Calculated properties

formula  space group  system  method  remark  result
β-Si3N4  P63/m  O on N's site next to a vacancy of N, charge +1, spin 1/2, on the N site with 3 Si at a mean 1.73 Å and the N site with 3 Si at a mean 1.74 Å, about Cs symmetry, nucleus: Si with 2 N at 1.76 Å, with the most spin  HSE06 hybrid DFT  this charge is never the stable one; the isotropic part lacks core polarization  eigenvalue of A(²⁹Si) closest to zero 1.00 MHz; ²⁹Si A-tensor principal component of second-largest magnitude 93.1 MHz; largest-magnitude principal value of the ²⁹Si hyperfine tensor 99.2 MHz
ruthenium cluster (6 atoms) on SiO₂ (α-cristobalite, (101) surface, 4.9 NH₂ per nm²)  -  most stable cluster geometry obtained, surface reaction not included  DFT (PBEsol)  the same calculation in r2SCAN+rVV10 missed its lab check; may include a change of the surface itself; an atom lies within the surface; includes the cost of raising sunken adatoms to the surface; the surface is metastable, as it has a lower form  binding energy per atom relative to isolated adatoms (positive = bound) 1.64 eV; E_(N−1) + E1 − EN (adsorbed clusters and isolated adatom) 2.82 eV
bare Ru(0001)  -  reaction Zr(NMe2)4 → Zr(NMe2)3* + NMe2* (Zr(NMe2)4 = tetrakis(dimethylamido)zirconium), 1.01 nm² cell  r2SCAN+rVV10  not checked against measurements  E(adsorbed products) − E(separated reactants) -4.07 eV
free-standing (110) film of 3 cation layers cut from zinc blende (F-43m) AlN  -  4.4 x 4.4 x 4.4 Å reference cell for hkl, uncovered surfaces  HSE06 on r2SCAN+rVV10 geometries  not checked against measurements; the k-mesh can miss a band edge  electron affinity from the bulk CBM, averaged over both surfaces 2.18 eV
bare Cu(111) surface versus a methylated amorphous SiO₂ surface used to model SiOCH, with 2.8 Si-CH₃ and 1.4 OH per nm²  -  initial uptake of TiBr4 with no inhibitor, P_prec = 10 Pa  transition-state theory on r2SCAN+rVV10 (no better than guessing on published processes)  this method missed its lab check on sticking probabilities; first steps on ideal surfaces, not a film's selectivity; one patch of a glass that a learned potential made; the limits are for a further step that takes 1 s or no time; the slab may have a lower form; this approach missed its lab check on selectivity; uptake on Cu(111) is rough  lower bound on log10(r_uptake on Cu(111) / r_uptake on SiOCH) at 400 °C 1.8; lower bound on log10(r_uptake on Cu(111) / r_uptake on SiOCH) at 550 °C -0.7; upper limit of log10(R_Cu(111)/R_SiOCH) for uptake at 400 °C 4.1; upper limit of log10(R_Cu(111)/R_SiOCH) for uptake at 550 °C 4.1
amorphous Al2O3 with 7.2 OH per nm²  -  Br atom (no bond to the surface; accepting 3 H bonds from O) of reacted HBr (split into Br (with no bond to the surface) and H (on O)), coverage 0.90 per nm²  r2SCAN on r2SCAN+rVV10 geometries  one small patch, and a learned potential made the glass; the surface is metastable, as it has a lower form; other products may be lower  atoms-in-molecules (AIM) charge on Br in the ground state -0.72 e; q_Bader(Br) with the core hole (hole charge included) 0.07 e; number of electrons gained by the adsorbate on core-hole formation from Bader analysis, which overestimates the charge transfer 0.21
bond cleavage in isolated Te(NCO)₂⁻ giving Te(NCO)⁻ + NCO  -  -  ωB97M-V//ωB97X-D3(BJ)  not checked against measurements  ΔE_diss(0 K) 2.64 eV
a free-standing (100) film of 6 cation layers cut from brookite (Pbca) TiO2  -  indexed on a 9.2 × 5.4 × 5.1 Å cell, with 1 HF taken up on each face per 28 Å² cell  PBEsol on r2SCAN+rVV10 geometries  not checked against measurements; sensitive to the arrangement of H  absolute vacuum-level difference between the two surfaces 0.00 eV
monoclinic As2Se3  P21/c  Zn on As's site, on the 4e site with 3 Se neighbours at a mean 2.42 Å  HSE06 hybrid DFT  this charge state isn't settled  dNN(Zn–Se) at q = +3 2.48 Å; zinc displacement from the lattice site in the +3 charge state 2.35 Å; dNN(Zn–Se) at q = +1 2.37 Å; zinc displacement from the lattice site in the +1 charge state 1.26 Å; dNN(Zn–Se) at q = -1 2.41 Å; zinc displacement from the lattice site in the -1 charge state 0.57 Å
regular O atom near the amorphous Al₂O₃/bixbyite In₂O₃(001) interface  -  3.1 Å into the amorphous Al2O3 from interface 2, total charge +1, reaction: O-H → H on another O, sought towards the channel's middle  HISS  one path at one site in one model; may include a change elsewhere in the stack; not checked against measurements  forward activation energy 0.73 eV
8-cation-layer α-Ga₂O₃(011̄2) slab (corundum, R3̄c) in vacuum  -  Miller indices referred to a 5.0 × 5.0 × 13.4 Å cell, 1 H₂O adsorbed per 27 Å² surface cell on each side  r2SCAN on r2SCAN+rVV10 geometries  not checked against measurements; sensitive to the arrangement of H  absolute vacuum-level difference between the two surfaces 0.00 eV
single Al adatom at an A-type step on Al(111) with 50% Ge in the edge row, at every other site  -  -  DFT (PBEsol)  the same calculation in r2SCAN+rVV10 missed its lab check on barriers; the adatom is metastable, as it's lower once it enters or rearranges the surface; the added element's arrangement is assumed  terrace hopping barrier, upper terrace 0.045 eV; migration barrier along the step bottom, by hopping 0.385 eV; energy barrier for an adatom at the upper step edge to hop down to the lower terrace 0.393 eV; ΔEES for the hopping mechanism, ETS(descent) − ETS(terrace) 0.349 eV; step-down diffusion barrier via atomic exchange, relative to the upper-edge site 0.135 eV; Ehrlich–Schwoebel barrier for exchange (step-descent saddle energy minus terrace saddle energy) 0.090 eV